Relaxed structures from a DFT study of these cases:
- a 2-atom Ag cluster on W(110), with half a layer of O in threefold hollows (2×1)
- a single Ag adatom on W(110), with half a layer of O in threefold hollows (2×1)
- a 3-atom Ag cluster on W(110), with half a layer of O in threefold hollows (2×1)
- a 4-atom Ag cluster on W(110), with half a layer of O in threefold hollows (2×1)
- a 5-atom Ag cluster on W(110), with half a layer of O in threefold hollows (2×1)
- a 6-atom Ag cluster on W(110), with half a layer of O in threefold hollows (2×1)

They can include metastable forms and reference structures, such as a clean host or a free molecule. Learned potentials proposed many of the starting structures, and made any amorphous part.

A slab (Ag4O8W64), relaxed in r2SCAN+rVV10 with the first 32 atoms held:
76
Lattice="10.9511 0 0 -3.6504 10.3248 0 0 0 26.4" pbc="T T F"
W 0.913 1.291 2
W 3.65 1.291 2
W 6.388 1.291 2
W 9.126 1.291 2
W 0 3.872 2
W 2.738 3.872 2
W 5.476 3.872 2
W 8.213 3.872 2
W -0.913 6.453 2
W 1.825 6.453 2
W 4.563 6.453 2
W 7.301 6.453 2
W -1.825 9.034 2
W 0.913 9.034 2
W 3.65 9.034 2
W 6.388 9.034 2
W 0 0 4.235
W 2.738 0 4.235
W 5.476 0 4.235
W 8.213 0 4.235
W -0.913 2.581 4.235
W 1.825 2.581 4.235
W 4.563 2.581 4.235
W 7.301 2.581 4.235
W -1.825 5.162 4.235
W 0.913 5.162 4.235
W 3.65 5.162 4.235
W 6.388 5.162 4.235
W -2.738 7.744 4.235
W 0 7.744 4.235
W 2.738 7.744 4.235
W 5.476 7.744 4.235
W 9.106 1.305 6.449
W 8.191 3.882 6.446
W 7.285 6.463 6.442
W 6.375 9.053 6.44
W 0.901 1.294 6.488
W 3.634 1.304 6.479
W 6.375 1.311 6.5
W -0.006 3.877 6.493
W 2.726 3.883 6.483
W 5.46 3.883 6.513
W -0.92 6.452 6.484
W 1.81 6.469 6.472
W 4.555 6.473 6.491
W -1.831 9.042 6.493
W 0.899 9.049 6.478
W 3.639 9.05 6.504
W 10.857 0.089 8.644
W 9.927 2.661 8.647
W 9.006 5.245 8.631
W 8.12 7.836 8.642
W 5.366 0.108 8.692
W 1.818 2.538 8.728
W 4.456 2.65 8.738
W 7.303 2.553 8.706
W 0.901 5.136 8.708
W 6.413 5.133 8.705
W 3.545 5.284 8.686
W -0.017 7.715 8.722
W 5.507 7.731 8.67
W 2.642 7.806 8.709
W -0.902 10.298 8.737
W 4.575 10.305 8.701
O 1.313 0.878 9.877
O 6.855 0.921 9.881
O 0.371 3.455 9.868
O 5.93 3.497 9.885
O -0.534 6.015 9.9
O 5.126 6.124 9.909
O -1.44 8.631 9.879
O 4.189 8.661 9.889
Ag 2.952 3.913 10.997
Ag 1.363 8.685 11.023
Ag 3.393 6.688 11.408
Ag 0.97 5.903 11.667

A slab (Ag4O8W64), relaxed in r2SCAN+rVV10 with the first 32 atoms held:
76
Lattice="10.9511 0 0 -3.6504 10.3248 0 0 0 26.4" pbc="T T F"
W 0.913 1.291 2
W 3.65 1.291 2
W 6.388 1.291 2
W 9.126 1.291 2
W 0 3.872 2
W 2.738 3.872 2
W 5.476 3.872 2
W 8.213 3.872 2
W -0.913 6.453 2
W 1.825 6.453 2
W 4.563 6.453 2
W 7.301 6.453 2
W -1.825 9.034 2
W 0.913 9.034 2
W 3.65 9.034 2
W 6.388 9.034 2
W 0 0 4.235
W 2.738 0 4.235
W 5.476 0 4.235
W 8.213 0 4.235
W -0.913 2.581 4.235
W 1.825 2.581 4.235
W 4.563 2.581 4.235
W 7.301 2.581 4.235
W -1.825 5.162 4.235
W 0.913 5.162 4.235
W 3.65 5.162 4.235
W 6.388 5.162 4.235
W -2.738 7.744 4.235
W 0 7.744 4.235
W 2.738 7.744 4.235
W 5.476 7.744 4.235
W 9.108 1.3 6.446
W 8.195 3.883 6.445
W 7.284 6.464 6.446
W 6.371 9.049 6.447
W 0.9 1.292 6.488
W 3.632 1.305 6.474
W 6.379 1.313 6.488
W -0.011 3.873 6.487
W 2.723 3.884 6.486
W 5.461 3.887 6.503
W -0.919 6.453 6.487
W 1.812 6.465 6.482
W 4.554 6.471 6.496
W -1.833 9.041 6.496
W 0.895 9.048 6.473
W 3.638 9.05 6.5
W 9.936 2.669 8.642
W 9.023 5.244 8.639
W 8.109 7.827 8.646
W 5.376 0.114 8.671
W 10.859 0.086 8.651
W 1.821 2.538 8.732
W 7.31 2.557 8.697
W 4.467 2.654 8.715
W 0.899 5.13 8.733
W 6.399 5.139 8.699
W 3.543 5.264 8.727
W -0.019 7.712 8.72
W 5.489 7.718 8.694
W 2.643 7.841 8.699
W -0.898 10.297 8.737
W 4.578 10.306 8.704
O 1.311 0.872 9.88
O 6.85 0.921 9.874
O 0.378 3.446 9.873
O 5.947 3.496 9.878
O -0.532 6.045 9.871
O 5.072 6.1 9.888
O -1.458 8.632 9.869
O 4.14 8.675 9.869
Ag 3.13 3.67 10.997
Ag 2.182 6.284 11.049
Ag 1.252 8.912 10.99
Ag 1.72 7.626 13.286

A slab (Ag4O8W64), relaxed in RPBE with the first 32 atoms held:
76
Lattice="10.9511 0 0 -3.6504 10.3248 0 0 0 26.4" pbc="T T F"
W 0.913 1.291 2
W 3.65 1.291 2
W 6.388 1.291 2
W 9.126 1.291 2
W 0 3.872 2
W 2.738 3.872 2
W 5.476 3.872 2
W 8.213 3.872 2
W -0.913 6.453 2
W 1.825 6.453 2
W 4.563 6.453 2
W 7.301 6.453 2
W -1.825 9.034 2
W 0.913 9.034 2
W 3.65 9.034 2
W 6.388 9.034 2
W 0 0 4.235
W 2.738 0 4.235
W 5.476 0 4.235
W 8.213 0 4.235
W -0.913 2.581 4.235
W 1.825 2.581 4.235
W 4.563 2.581 4.235
W 7.301 2.581 4.235
W -1.825 5.162 4.235
W 0.913 5.162 4.235
W 3.65 5.162 4.235
W 6.388 5.162 4.235
W -2.738 7.744 4.235
W 0 7.744 4.235
W 2.738 7.744 4.235
W 5.476 7.744 4.235
W 0.901 1.293 6.532
W 3.634 1.304 6.526
W 6.373 1.307 6.547
W 9.105 1.305 6.488
W -0.005 3.879 6.541
W 2.725 3.883 6.531
W 8.191 3.884 6.488
W -0.919 6.453 6.531
W 1.811 6.469 6.523
W 4.552 6.468 6.543
W 7.283 6.463 6.486
W -1.831 9.041 6.538
W 0.897 9.049 6.524
W 6.37 9.051 6.482
W 5.461 3.879 6.561
W 3.638 9.046 6.551
W 10.85 0.093 8.722
W 9.921 2.667 8.723
W 9.011 5.255 8.719
W 8.114 7.837 8.721
W 5.36 0.1 8.786
W 1.807 2.549 8.816
W 7.294 2.562 8.787
W 4.452 2.654 8.826
W 0.893 5.143 8.807
W 6.401 5.142 8.789
W 3.536 5.275 8.788
W -0.025 7.721 8.813
W 5.492 7.736 8.759
W 2.637 7.816 8.806
W -0.917 10.305 8.821
W 4.564 10.315 8.781
O 1.3 0.877 10.001
O 6.854 0.932 10.003
O 0.355 3.459 9.988
O 5.938 3.503 10.01
O -0.517 6.03 10.018
O 5.123 6.135 10.034
O -1.459 8.636 9.997
O 4.187 8.681 10.006
Ag 2.942 3.812 11.194
Ag 1.316 8.652 11.227
Ag 3.248 6.571 11.603
Ag 0.81 5.925 12.387

A slab (Ag4O8W64), relaxed in PBEsol with the first 32 atoms held:
76
Lattice="10.9511 0 0 -3.6504 10.3248 0 0 0 26.4" pbc="T T F"
W 0.913 1.291 2
W 3.65 1.291 2
W 6.388 1.291 2
W 9.126 1.291 2
W 0 3.872 2
W 2.738 3.872 2
W 5.476 3.872 2
W 8.213 3.872 2
W -0.913 6.453 2
W 1.825 6.453 2
W 4.563 6.453 2
W 7.301 6.453 2
W -1.825 9.034 2
W 0.913 9.034 2
W 3.65 9.034 2
W 6.388 9.034 2
W 0 0 4.235
W 2.738 0 4.235
W 5.476 0 4.235
W 8.213 0 4.235
W -0.913 2.581 4.235
W 1.825 2.581 4.235
W 4.563 2.581 4.235
W 7.301 2.581 4.235
W -1.825 5.162 4.235
W 0.913 5.162 4.235
W 3.65 5.162 4.235
W 6.388 5.162 4.235
W -2.738 7.744 4.235
W 0 7.744 4.235
W 2.738 7.744 4.235
W 5.476 7.744 4.235
W 9.105 1.306 6.435
W 8.19 3.882 6.433
W 7.284 6.463 6.43
W 6.374 9.055 6.427
W 0.901 1.293 6.472
W 3.634 1.304 6.47
W 6.372 1.31 6.484
W -0.006 3.878 6.48
W 2.726 3.883 6.476
W 5.457 3.883 6.499
W -0.919 6.451 6.471
W 1.811 6.47 6.463
W 4.554 6.474 6.477
W -1.83 9.041 6.479
W 0.9 9.049 6.471
W 3.638 9.05 6.489
W 10.858 0.096 8.62
W 9.925 2.666 8.621
W 9.004 5.25 8.608
W 5.501 7.737 8.641
W 8.12 7.842 8.616
W 5.37 0.114 8.677
W 1.807 2.537 8.704
W 7.292 2.556 8.677
W 4.458 2.655 8.72
W 0.895 5.138 8.693
W 6.406 5.137 8.679
W 3.552 5.293 8.669
W -0.025 7.713 8.702
W 2.651 7.813 8.694
W -0.908 10.296 8.71
W 4.567 10.311 8.672
O 0.368 3.45 9.842
O 1.322 0.875 9.851
O 6.866 0.928 9.859
O 5.939 3.501 9.862
O -0.545 6.012 9.881
O 5.145 6.139 9.891
O -1.437 8.633 9.851
O 4.205 8.673 9.866
Ag 2.928 3.916 10.934
Ag 1.369 8.677 10.973
Ag 3.38 6.665 11.331
Ag 0.97 5.922 11.597

A slab (Ag4O8W64), relaxed in RPBE with the first 32 atoms held:
76
Lattice="10.9511 0 0 -3.6504 10.3248 0 0 0 26.4" pbc="T T F"
W 0.913 1.291 2
W 3.65 1.291 2
W 6.388 1.291 2
W 9.126 1.291 2
W 0 3.872 2
W 2.738 3.872 2
W 5.476 3.872 2
W 8.213 3.872 2
W -0.913 6.453 2
W 1.825 6.453 2
W 4.563 6.453 2
W 7.301 6.453 2
W -1.825 9.034 2
W 0.913 9.034 2
W 3.65 9.034 2
W 6.388 9.034 2
W 0 0 4.235
W 2.738 0 4.235
W 5.476 0 4.235
W 8.213 0 4.235
W -0.913 2.581 4.235
W 1.825 2.581 4.235
W 4.563 2.581 4.235
W 7.301 2.581 4.235
W -1.825 5.162 4.235
W 0.913 5.162 4.235
W 3.65 5.162 4.235
W 6.388 5.162 4.235
W -2.738 7.744 4.235
W 0 7.744 4.235
W 2.738 7.744 4.235
W 5.476 7.744 4.235
W 0.901 1.294 6.534
W 3.632 1.305 6.522
W 6.377 1.309 6.536
W 9.106 1.301 6.484
W -0.009 3.875 6.534
W 2.722 3.886 6.537
W 5.461 3.885 6.549
W 8.194 3.883 6.483
W -0.919 6.454 6.533
W 1.813 6.465 6.535
W 4.551 6.466 6.549
W 7.282 6.465 6.485
W -1.833 9.042 6.541
W 0.896 9.047 6.521
W 3.637 9.045 6.55
W 6.369 9.05 6.486
W 10.852 0.094 8.727
W 9.932 2.675 8.72
W 9.017 5.253 8.715
W 8.103 7.833 8.722
W 5.37 0.104 8.766
W 1.811 2.554 8.829
W 7.303 2.563 8.775
W 4.463 2.658 8.802
W 0.89 5.143 8.832
W 6.391 5.146 8.777
W 3.536 5.255 8.841
W -0.027 7.726 8.816
W 5.479 7.724 8.775
W 2.635 7.838 8.805
W -0.914 10.307 8.823
W 4.568 10.311 8.783
O 1.299 0.876 10.004
O 6.854 0.929 9.995
O 0.359 3.453 9.999
O 5.965 3.504 10
O -0.552 6.051 9.995
O 5.088 6.113 10.015
O -1.476 8.637 9.991
O 4.153 8.686 9.995
Ag 3.18 3.583 11.204
Ag 1.262 8.923 11.208
Ag 2.21 6.264 11.278
Ag 1.726 7.64 13.609

A slab (Ag4O8W64), relaxed in PBEsol with the first 32 atoms held:
76
Lattice="10.9511 0 0 -3.6504 10.3248 0 0 0 26.4" pbc="T T F"
W 0.913 1.291 2
W 3.65 1.291 2
W 6.388 1.291 2
W 9.126 1.291 2
W 0 3.872 2
W 2.738 3.872 2
W 5.476 3.872 2
W 8.213 3.872 2
W -0.913 6.453 2
W 1.825 6.453 2
W 4.563 6.453 2
W 7.301 6.453 2
W -1.825 9.034 2
W 0.913 9.034 2
W 3.65 9.034 2
W 6.388 9.034 2
W 0 0 4.235
W 2.738 0 4.235
W 5.476 0 4.235
W 8.213 0 4.235
W -0.913 2.581 4.235
W 1.825 2.581 4.235
W 4.563 2.581 4.235
W 7.301 2.581 4.235
W -1.825 5.162 4.235
W 0.913 5.162 4.235
W 3.65 5.162 4.235
W 6.388 5.162 4.235
W -2.738 7.744 4.235
W 0 7.744 4.235
W 2.738 7.744 4.235
W 5.476 7.744 4.235
W 9.107 1.302 6.433
W 8.194 3.884 6.432
W 7.283 6.465 6.434
W 6.37 9.052 6.434
W 0.9 1.292 6.473
W 3.631 1.306 6.466
W 6.376 1.314 6.474
W -0.011 3.874 6.473
W 2.722 3.885 6.478
W 5.459 3.887 6.489
W -0.919 6.452 6.473
W 1.811 6.466 6.474
W 4.551 6.471 6.481
W -1.833 9.041 6.482
W 0.895 9.05 6.465
W 3.636 9.051 6.484
W 10.858 0.094 8.626
W 9.934 2.675 8.617
W 9.021 5.252 8.616
W 8.107 7.834 8.621
W 5.378 0.122 8.658
W 1.809 2.541 8.71
W 7.301 2.561 8.668
W 4.468 2.66 8.696
W 0.888 5.133 8.713
W 6.391 5.142 8.669
W 3.547 5.274 8.71
W -0.029 7.713 8.699
W 5.48 7.722 8.665
W 2.647 7.85 8.682
W -0.907 10.299 8.715
W 4.569 10.31 8.673
O -1.459 8.632 9.846
O 4.152 8.681 9.847
O 1.312 0.872 9.858
O 6.863 0.927 9.851
O 0.375 3.446 9.852
O 5.956 3.501 9.854
O -0.536 6.045 9.851
O 5.083 6.108 9.865
Ag 3.123 3.68 10.943
Ag 1.261 8.896 10.946
Ag 2.185 6.283 11.006
Ag 1.701 7.612 13.236

A slab (Ag5O8W64), relaxed in r2SCAN+rVV10 with the first 32 atoms held:
77
Lattice="10.9511 0 0 -3.6504 10.3248 0 0 0 26.4" pbc="T T F"
W 0.913 1.291 2
W 3.65 1.291 2
W 6.388 1.291 2
W 9.126 1.291 2
W 0 3.872 2
W 2.738 3.872 2
W 5.476 3.872 2
W 8.213 3.872 2
W -0.913 6.453 2
W 1.825 6.453 2
W 4.563 6.453 2
W 7.301 6.453 2
W -1.825 9.034 2
W 0.913 9.034 2
W 3.65 9.034 2
W 6.388 9.034 2
W 0 0 4.235
W 2.738 0 4.235
W 5.476 0 4.235
W 8.213 0 4.235
W -0.913 2.581 4.235
W 1.825 2.581 4.235
W 4.563 2.581 4.235
W 7.301 2.581 4.235
W -1.825 5.162 4.235
W 0.913 5.162 4.235
W 3.65 5.162 4.235
W 6.388 5.162 4.235
W -2.738 7.744 4.235
W 0 7.744 4.235
W 2.738 7.744 4.235
W 5.476 7.744 4.235
W 0.909 1.306 6.477
W 3.639 1.308 6.46
W 6.38 1.304 6.505
W 9.108 1.305 6.458
W -0.016 3.881 6.501
W 2.722 3.884 6.453
W 5.47 3.885 6.483
W 8.192 3.887 6.463
W -0.929 6.461 6.484
W 1.81 6.461 6.455
W 4.545 6.46 6.497
W 7.281 6.467 6.468
W -1.833 9.043 6.464
W 3.64 9.045 6.507
W 6.367 9.042 6.458
W 0.906 9.05 6.47
W 10.837 0.098 8.646
W 5.368 0.104 8.724
W 1.837 2.562 8.71
W 7.301 2.56 8.717
W 4.466 2.687 8.667
W 9.937 2.667 8.671
W 0.924 5.132 8.707
W 6.377 5.126 8.729
W 9.025 5.236 8.686
W 3.544 5.254 8.659
W 0.012 7.701 8.68
W 5.457 7.722 8.733
W 2.634 7.829 8.702
W 8.087 7.832 8.669
W -0.945 10.306 8.663
W 4.572 10.31 8.721
O -1.352 8.634 9.819
O 1.319 0.915 9.859
O 6.882 0.933 9.898
O 0.413 3.485 9.863
O 5.909 3.477 9.894
O -0.462 6.041 9.872
O 4.941 6.05 9.88
O 4.074 8.657 9.898
Ag 3.885 1.069 11.013
Ag 7.762 6.326 10.999
Ag 1.219 8.818 11.046
Ag 6.943 8.953 11.066
Ag -1.32 9.363 12.192

A slab (Ag5O8W64), relaxed in r2SCAN+rVV10 with the first 32 atoms held:
77
Lattice="10.9511 0 0 -3.6504 10.3248 0 0 0 26.4" pbc="T T F"
W 0.913 1.291 2
W 3.65 1.291 2
W 6.388 1.291 2
W 9.126 1.291 2
W 0 3.872 2
W 2.738 3.872 2
W 5.476 3.872 2
W 8.213 3.872 2
W -0.913 6.453 2
W 1.825 6.453 2
W 4.563 6.453 2
W 7.301 6.453 2
W -1.825 9.034 2
W 0.913 9.034 2
W 3.65 9.034 2
W 6.388 9.034 2
W 0 0 4.235
W 2.738 0 4.235
W 5.476 0 4.235
W 8.213 0 4.235
W -0.913 2.581 4.235
W 1.825 2.581 4.235
W 4.563 2.581 4.235
W 7.301 2.581 4.235
W -1.825 5.162 4.235
W 0.913 5.162 4.235
W 3.65 5.162 4.235
W 6.388 5.162 4.235
W -2.738 7.744 4.235
W 0 7.744 4.235
W 2.738 7.744 4.235
W 5.476 7.744 4.235
W 0.91 1.306 6.476
W 3.643 1.309 6.462
W 6.383 1.303 6.503
W 9.109 1.304 6.459
W -0.015 3.881 6.5
W 2.723 3.884 6.454
W 5.47 3.884 6.487
W 8.193 3.888 6.462
W -0.929 6.46 6.482
W 1.81 6.461 6.455
W 4.544 6.459 6.497
W 7.279 6.465 6.466
W -1.837 9.043 6.466
W 3.637 9.048 6.507
W 6.366 9.042 6.457
W 0.904 9.051 6.471
W 10.843 0.102 8.646
W 5.372 0.092 8.737
W 1.835 2.564 8.711
W 7.303 2.556 8.715
W 4.465 2.691 8.667
W 9.939 2.667 8.669
W 0.924 5.133 8.706
W 6.383 5.128 8.734
W 9.023 5.236 8.684
W 3.546 5.25 8.661
W 0.005 7.704 8.679
W 5.448 7.716 8.721
W 2.626 7.827 8.7
W 8.082 7.827 8.664
W -0.939 10.313 8.664
W 4.577 10.307 8.723
O -1.357 8.658 9.807
O 1.322 0.91 9.865
O 6.891 0.933 9.902
O 0.413 3.486 9.864
O 5.918 3.478 9.894
O -0.466 6.042 9.87
O 4.947 6.052 9.882
O 4.065 8.646 9.897
Ag 3.925 1.059 10.989
Ag 7.822 6.34 11.038
Ag 6.834 8.917 11.022
Ag 1.156 8.776 11.071
Ag -1.651 8.419 12.235

A slab (Ag5O8W64), relaxed in r2SCAN+rVV10 with the first 32 atoms held:
77
Lattice="10.9511 0 0 -3.6504 10.3248 0 0 0 26.4" pbc="T T F"
W 0.913 1.291 2
W 3.65 1.291 2
W 6.388 1.291 2
W 9.126 1.291 2
W 0 3.872 2
W 2.738 3.872 2
W 5.476 3.872 2
W 8.213 3.872 2
W -0.913 6.453 2
W 1.825 6.453 2
W 4.563 6.453 2
W 7.301 6.453 2
W -1.825 9.034 2
W 0.913 9.034 2
W 3.65 9.034 2
W 6.388 9.034 2
W 0 0 4.235
W 2.738 0 4.235
W 5.476 0 4.235
W 8.213 0 4.235
W -0.913 2.581 4.235
W 1.825 2.581 4.235
W 4.563 2.581 4.235
W 7.301 2.581 4.235
W -1.825 5.162 4.235
W 0.913 5.162 4.235
W 3.65 5.162 4.235
W 6.388 5.162 4.235
W -2.738 7.744 4.235
W 0 7.744 4.235
W 2.738 7.744 4.235
W 5.476 7.744 4.235
W 3.632 1.301 6.444
W 2.719 3.882 6.446
W 1.808 6.466 6.448
W 0.897 9.047 6.445
W 0.898 1.305 6.504
W 6.378 1.293 6.486
W 9.111 1.303 6.485
W -0.017 3.892 6.508
W 5.47 3.874 6.49
W 8.199 3.887 6.484
W -0.917 6.473 6.492
W 4.557 6.458 6.497
W 7.285 6.465 6.475
W 3.639 9.034 6.489
W 6.37 9.047 6.473
W -1.831 9.055 6.486
W 5.374 0.083 8.64
W 4.454 2.659 8.639
W 3.55 5.243 8.647
W 10.852 0.077 8.712
W 7.279 2.544 8.725
W 1.835 2.555 8.7
W 9.933 2.665 8.724
W 0.928 5.136 8.702
W 6.384 5.128 8.741
W 9.031 5.269 8.699
W 0.013 7.721 8.7
W 5.493 7.712 8.737
W 2.648 7.831 8.653
W 8.115 7.855 8.665
W -0.905 10.299 8.698
W 4.563 10.283 8.73
O 1.379 0.916 9.879
O 6.772 0.87 9.868
O 0.497 3.516 9.884
O 5.842 3.451 9.871
O -0.41 6.094 9.88
O 4.927 6.051 9.873
O 4.054 8.619 9.878
O -1.363 8.666 9.871
Ag 9.507 1.081 11.025
Ag 8.568 3.729 11.011
Ag 7.621 6.366 10.995
Ag 8.874 2.399 13.314
Ag 8.037 4.999 13.304

A slab (Ag5O8W64), relaxed in r2SCAN+rVV10 with the first 32 atoms held:
77
Lattice="10.9511 0 0 -3.6504 10.3248 0 0 0 26.4" pbc="T T F"
W 0.913 1.291 2
W 3.65 1.291 2
W 6.388 1.291 2
W 9.126 1.291 2
W 0 3.872 2
W 2.738 3.872 2
W 5.476 3.872 2
W 8.213 3.872 2
W -0.913 6.453 2
W 1.825 6.453 2
W 4.563 6.453 2
W 7.301 6.453 2
W -1.825 9.034 2
W 0.913 9.034 2
W 3.65 9.034 2
W 6.388 9.034 2
W 0 0 4.235
W 2.738 0 4.235
W 5.476 0 4.235
W 8.213 0 4.235
W -0.913 2.581 4.235
W 1.825 2.581 4.235
W 4.563 2.581 4.235
W 7.301 2.581 4.235
W -1.825 5.162 4.235
W 0.913 5.162 4.235
W 3.65 5.162 4.235
W 6.388 5.162 4.235
W -2.738 7.744 4.235
W 0 7.744 4.235
W 2.738 7.744 4.235
W 5.476 7.744 4.235
W 3.631 1.301 6.442
W 2.721 3.882 6.444
W 1.809 6.467 6.447
W 0.897 9.047 6.444
W 0.899 1.304 6.503
W 6.38 1.293 6.489
W 9.112 1.302 6.485
W -0.014 3.892 6.505
W 5.47 3.871 6.487
W 8.2 3.887 6.484
W -0.916 6.474 6.49
W 4.558 6.459 6.496
W 7.284 6.466 6.474
W 3.639 9.035 6.49
W 6.372 9.047 6.476
W -1.834 9.054 6.49
W 5.364 0.082 8.637
W 4.455 2.663 8.633
W 3.55 5.245 8.645
W 10.85 0.08 8.714
W 1.838 2.553 8.697
W 7.286 2.554 8.727
W 9.942 2.667 8.72
W 0.93 5.135 8.699
W 6.378 5.131 8.739
W 9.033 5.277 8.691
W 0.011 7.72 8.698
W 5.488 7.715 8.737
W 2.645 7.831 8.651
W 8.113 7.845 8.681
W -0.905 10.296 8.699
W 4.56 10.286 8.736
O 1.385 0.913 9.883
O 6.751 0.855 9.899
O 5.849 3.44 9.882
O 0.511 3.514 9.89
O -0.399 6.096 9.881
O 4.929 6.053 9.873
O 4.051 8.618 9.88
O -1.369 8.665 9.874
Ag 9.517 1.077 11.034
Ag 8.691 3.755 11.004
Ag 7.593 6.293 11.019
Ag 7.068 1.947 12.106
Ag 7.215 4.473 13.098

A slab (Ag5O8W64), relaxed in RPBE with the first 32 atoms held:
77
Lattice="10.9511 0 0 -3.6504 10.3248 0 0 0 26.4" pbc="T T F"
W 0.913 1.291 2
W 3.65 1.291 2
W 6.388 1.291 2
W 9.126 1.291 2
W 0 3.872 2
W 2.738 3.872 2
W 5.476 3.872 2
W 8.213 3.872 2
W -0.913 6.453 2
W 1.825 6.453 2
W 4.563 6.453 2
W 7.301 6.453 2
W -1.825 9.034 2
W 0.913 9.034 2
W 3.65 9.034 2
W 6.388 9.034 2
W 0 0 4.235
W 2.738 0 4.235
W 5.476 0 4.235
W 8.213 0 4.235
W -0.913 2.581 4.235
W 1.825 2.581 4.235
W 4.563 2.581 4.235
W 7.301 2.581 4.235
W -1.825 5.162 4.235
W 0.913 5.162 4.235
W 3.65 5.162 4.235
W 6.388 5.162 4.235
W -2.738 7.744 4.235
W 0 7.744 4.235
W 2.738 7.744 4.235
W 5.476 7.744 4.235
W 0.91 1.302 6.532
W 3.636 1.307 6.507
W 9.11 1.306 6.502
W 2.719 3.882 6.495
W 5.47 3.882 6.523
W 8.192 3.888 6.506
W -0.932 6.464 6.54
W 1.803 6.463 6.5
W 4.544 6.459 6.537
W 7.284 6.472 6.52
W -1.831 9.039 6.532
W 3.641 9.041 6.547
W 6.374 9.04 6.512
W 0.899 9.052 6.52
W 6.379 1.299 6.551
W -0.018 3.881 6.55
W 10.839 0.106 8.741
W 4.462 2.687 8.75
W 3.533 5.253 8.731
W 5.371 0.106 8.797
W 1.826 2.567 8.802
W 7.297 2.57 8.795
W 9.934 2.675 8.755
W 0.91 5.141 8.793
W 6.361 5.133 8.808
W 9.023 5.248 8.775
W -0.01 7.722 8.8
W 5.445 7.725 8.815
W 2.624 7.83 8.777
W 8.102 7.842 8.813
W -0.948 10.305 8.783
W 4.567 10.317 8.799
O 1.317 0.926 9.998
O 6.891 0.943 10.011
O 0.412 3.491 9.991
O 5.908 3.477 10.013
O -0.45 6.045 10.011
O 4.919 6.038 9.997
O -1.347 8.669 10.019
O 4.058 8.654 10.01
Ag 4.012 1.143 11.192
Ag 7.712 6.201 11.177
Ag 1.326 8.786 11.22
Ag 6.758 8.901 11.17
Ag 0.729 10.114 13.564

A slab (Ag5O8W64), relaxed in PBEsol with the first 32 atoms held:
77
Lattice="10.9511 0 0 -3.6504 10.3248 0 0 0 26.4" pbc="T T F"
W 0.913 1.291 2
W 3.65 1.291 2
W 6.388 1.291 2
W 9.126 1.291 2
W 0 3.872 2
W 2.738 3.872 2
W 5.476 3.872 2
W 8.213 3.872 2
W -0.913 6.453 2
W 1.825 6.453 2
W 4.563 6.453 2
W 7.301 6.453 2
W -1.825 9.034 2
W 0.913 9.034 2
W 3.65 9.034 2
W 6.388 9.034 2
W 0 0 4.235
W 2.738 0 4.235
W 5.476 0 4.235
W 8.213 0 4.235
W -0.913 2.581 4.235
W 1.825 2.581 4.235
W 4.563 2.581 4.235
W 7.301 2.581 4.235
W -1.825 5.162 4.235
W 0.913 5.162 4.235
W 3.65 5.162 4.235
W 6.388 5.162 4.235
W -2.738 7.744 4.235
W 0 7.744 4.235
W 2.738 7.744 4.235
W 5.476 7.744 4.235
W 2.723 3.885 6.444
W 1.809 6.462 6.448
W 0.908 1.305 6.468
W 3.639 1.311 6.453
W 6.381 1.304 6.494
W 9.109 1.307 6.451
W -0.017 3.881 6.49
W 5.47 3.884 6.468
W 8.192 3.888 6.452
W -0.929 6.459 6.472
W 4.545 6.462 6.487
W 7.279 6.467 6.458
W -1.833 9.04 6.452
W 3.639 9.045 6.498
W 6.367 9.042 6.451
W 0.906 9.053 6.464
W 10.836 0.102 8.631
W 3.544 5.26 8.639
W -0.956 10.304 8.643
W 5.372 0.116 8.707
W 1.834 2.566 8.689
W 7.298 2.562 8.693
W 4.47 2.692 8.653
W 9.938 2.677 8.653
W 0.922 5.133 8.682
W 6.365 5.128 8.704
W 9.03 5.24 8.667
W 0 7.702 8.661
W 5.45 7.722 8.717
W 2.636 7.839 8.689
W 8.091 7.836 8.651
W 4.564 10.31 8.7
O 1.319 0.923 9.834
O 0.423 3.488 9.84
O -0.453 6.04 9.848
O -1.353 8.636 9.801
O 6.89 0.94 9.877
O 5.921 3.481 9.873
O 4.944 6.049 9.861
O 4.08 8.66 9.88
Ag 7.744 6.305 10.944
Ag 3.88 1.07 10.964
Ag 1.196 8.83 10.994
Ag 6.988 8.94 11.031
Ag -1.286 9.402 12.19

A slab (Ag5O8W64), relaxed in RPBE with the first 32 atoms held:
77
Lattice="10.9511 0 0 -3.6504 10.3248 0 0 0 26.4" pbc="T T F"
W 0.913 1.291 2
W 3.65 1.291 2
W 6.388 1.291 2
W 9.126 1.291 2
W 0 3.872 2
W 2.738 3.872 2
W 5.476 3.872 2
W 8.213 3.872 2
W -0.913 6.453 2
W 1.825 6.453 2
W 4.563 6.453 2
W 7.301 6.453 2
W -1.825 9.034 2
W 0.913 9.034 2
W 3.65 9.034 2
W 6.388 9.034 2
W 0 0 4.235
W 2.738 0 4.235
W 5.476 0 4.235
W 8.213 0 4.235
W -0.913 2.581 4.235
W 1.825 2.581 4.235
W 4.563 2.581 4.235
W 7.301 2.581 4.235
W -1.825 5.162 4.235
W 0.913 5.162 4.235
W 3.65 5.162 4.235
W 6.388 5.162 4.235
W -2.738 7.744 4.235
W 0 7.744 4.235
W 2.738 7.744 4.235
W 5.476 7.744 4.235
W 0.896 1.304 6.55
W 3.63 1.302 6.483
W 6.379 1.294 6.532
W 9.11 1.304 6.536
W 2.717 3.883 6.485
W 5.471 3.874 6.536
W 8.199 3.886 6.537
W -0.92 6.469 6.542
W 1.806 6.466 6.488
W 4.558 6.459 6.542
W 7.286 6.464 6.525
W 0.895 9.048 6.484
W 3.64 9.036 6.535
W 6.369 9.047 6.521
W -1.835 9.052 6.532
W -0.021 3.888 6.559
W 5.369 0.089 8.718
W 4.448 2.665 8.716
W 3.542 5.249 8.721
W 2.641 7.839 8.729
W 10.85 0.081 8.801
W 1.825 2.563 8.777
W 7.27 2.557 8.824
W 9.927 2.662 8.837
W 0.919 5.145 8.782
W 6.372 5.14 8.836
W 9.025 5.263 8.808
W 0.004 7.728 8.78
W 5.477 7.722 8.825
W 8.11 7.851 8.758
W -0.913 10.306 8.776
W 4.553 10.297 8.824
O 1.392 0.924 10.001
O 6.752 0.872 9.997
O 0.514 3.529 10.013
O 5.819 3.455 9.998
O 4.907 6.05 9.997
O -0.397 6.108 10.008
O 4.039 8.625 10.003
O -1.356 8.676 9.993
Ag 9.542 1.027 11.232
Ag 8.588 3.718 11.243
Ag 7.619 6.394 11.2
Ag 8.948 2.363 13.628
Ag 8.084 5.045 13.616
